Simulation summary

TlPaO3 [Pm-3m] by DD-r2SCANH with spin-orbit coupling → computed bandgap energy 4.3 eV
Ac3GaN [Pm-3m, no. 221] by r2SCAN+rVV10 → ρ_calc 8.69 g/cc, cohesive energy 4.65 eV per atom, DOS(E_F) 0.404 per eV per atom
Ca3Au4 [R-3, no. 148] by r²SCAN → photon-energy span of the hyperbolic band 0.00 eV, chroma C* 1, L* colour parameter 80, a* value 1, colour coordinate b* 0.00, lowest plasma energy E_p over electric-field directions 3.48 eV
GaTeI [Pmn21] by r2SCAN+rVV10 with independent particles and HSE06's gap, where absorption reaches 1 per μm (remark: by direct transitions alone, 0.31 eV above the indirect gap) → photon energy at α = 1 × 10⁴ cm⁻¹ 2.59 eV
GaSn2I5 [I4/mcm] by HSE06 → computed minimum direct band gap 1.89 eV
Li2TbO2 [I4/mmm] by derived from VASP (r2SCAN) and from harmonic phonons (PBEsol) → PBEsol harmonic phonon heat capacity per unit volume at 298 K 3.21 MJ/(m³·K)
GeAsH [P3m1, no. 156] by PBEsol → magnetic moment 0.0 μB/atom
tetragonal YOCl [P4/nmm] by vdW-DF3-opt2 → magnetic moment 0.0 μB/atom